* CeTa2Ru3 (P4/mmm), (001) surface: r2SCAN (remark: on (001), with the saddle 0.68 eV below the gas) Ea(H2O(g) dissociative adsorption, r2SCAN) 0.00 eV